Computed values

The (010) surface of TiTaSi4 (Amm2) (3.5 Å film) was studied in DFT-PBE, where its DOS within ~0.2 eV of E_F equals 0.960 states/eV per atom.
A freestanding sheet of Ge4SSeTe2 (No. 11) (2-layer stack) was studied in hybrid DFT (HSE06), where its E_vac − E_VBM equals 4.66 eV.
WMoSi4 (Cmme) was studied in DFT-PBE, where its average volume per atom equals 13.6 A^3/atom.
Within HSE06@PBE, a (010)-oriented surface of Cd4SeTe3 (No. 8) (slab thickness = 4.6 Å) is found to have a theoretical minimum direct band gap of 2.835 eV.